First-principles data

Crystal & Case & Theory & Remark & Result \\
\hline
Zn-doped Σ13 (431)[$\bar{1}$11] symmetric tilt GB in fcc Cu & 1.02 solute atoms per nm² & PBEsol & the same calculation in r2SCAN missed its lab check & segregation energy from its most stable site in bulk Cu (negative if bound) (most stable site) -0.20 eV \\
Mg diffusion along the coincidence interface of Cu(111) with Si-terminated 3C-SiC(111) & matched at 13:9 surface cells, rotated by 13.9°, SiC strained by -1.4% and -1.4% & PBEsol & the same calculation in r2SCAN missed its lab check; an idealized interface & segregation energy from its most stable site in bulk Cu (negative if bound) -0.22 eV \\
Co diffusion along the coincidence interface of Cu(111) with β-Si3N4(0001) & matched at 9:1 surface cells, rotated by 0°, Si3N4 strained by -0.3% and -0.3% & RPBE & the same calculation in r2SCAN missed its lab check; an idealized interface & segregation energy from its most stable site in bulk Cu (negative if bound) -0.34 eV \\
P diffusion along the coincidence-site-lattice interface between Cu(111) and N-terminated WC-structured TaN(0001) & matched at 4:3 surface cells, rotated by 30°, TaN strained by -0.6% and -0.6% & RPBE & the same calculation in r2SCAN missed its lab check; an idealized interface & segregation energy from its most stable site in bulk Cu (negative if bound) -0.38 eV \\
Mg diffusion along the coincident-site Cu(111)/Al$_{2}$O$_{3}$(0001) heterointerface (Al-terminated α-Al$_{2}$O$_{3}$) & matched at 13:4 surface cells, rotated by 13.9°, Al2O3 strained by -4.2% and -4.2% & RPBE & the same calculation in r2SCAN missed its lab check; an idealized interface; metastable, as the host can rebuild around the defect; the cell's two interfaces act on each other across the thin layer & segregation energy from its most stable site in bulk Cu (negative if bound) -2.08 eV \\
C diffusion along the coincidence interface of Cu(111) with N-terminated wurtzite AlN(000-1) & matched at 13:9 surface cells, rotated by 13.9°, AlN strained by -2.2% and -2.2% & RPBE & the same calculation in r2SCAN missed its lab check; an idealized interface; the cell's two interfaces act on each other across the thin layer & segregation energy from its most stable site in bulk Cu (negative if bound) -0.56 eV \\